Within r²SCAN, the (101) surface of Ni5B3 (space group I4/mcm) (no spin) is found to have a γ_surf of 2.3 J m-2.